Q: What does r2SCAN+SOC give for the (100) facet of BaAu2GaAl (#129) (film thickness 6.9 Å) (remark: doubtful)?
A: The DOS near EF (about ±0.2 eV) is 0.562 states/eV per atom.

Q: What does hybrid DFT (HSE06) give for In4Al3P2As5 (#8)?
A: The computed largest spacing between adjacent energy levels near the Fermi level is 1.244 eV and the computed energy of the lowest unoccupied state relative to the highest occupied state is 1.244 eV.

Task: estimate the DFT (r2SCAN) result for Ba3Sr3S2Te2Se2 (#10).
Answer: effective mass of electrons 0.40 mₑ

Q: What does hybrid DFT (HSE06) give for the (100) surface of Ca6ZnGa (I4/mmm) (5.2 Å film)?
A: The computed VBM–CBM gap is 0.00 eV.

Q: What does TM give for Ca5Au4In (#123)?
A: The DOS near EF (about ±0.2 eV) is 0.594 states/eV per atom.

Task: estimate the HSE12 result for the (110) facet of CaInAs (#129) (film thickness 11.7 Å) (remark: doubtful: it includes the strain energy of another functional's geometry).
Answer: E_surf 0.39 J/m^2

Q: What does DFT (r2SCAN) give for a neutral H interstitial defect in Pt4Au5 (#139) (27 atoms per supercell)?
A: The largest displacement magnitude among host-lattice atoms is 0.086 Å.

Task: estimate the DFT (r2SCAN) result for a Mo substitutional on Ti in Ti2Pt9In (#123) (sublattice concentration 1/4).
Answer: DOS near EF (about ±0.4 eV) 0.481 states/eV per atom, spin polarization near the Fermi level 10.85 %, total spin magnetic moment of the cell 0.722 μ_B and maximum local spin moment 0.580 μ_B

Task: estimate the DFT (r2SCAN) result for a neutral vacant Pd site (site 4 of 4) in TiMoPd6 (#25) (32-atom cell, μi = μi(pure element)).
Answer: formation energy 2.05 eV

Task: estimate the hybrid DFT (HSE06) result for Y4Zn3Al (#47).
Answer: DOS near EF (about ±0.4 eV) 0.578 states/eV per atom

Q: What does r2SCAN+SOC give for Ba12Al2Zn (#87) (remark: doubtful: it includes the strain energy of another functional's geometry)?
A: The E_form is -0.08 eV per atom.

Q: What does HISS give for the (100) facet of SrSnS2 (#11) (film thickness 8.4 Å)?
A: The computed VBM–CBM gap is 2.17 eV.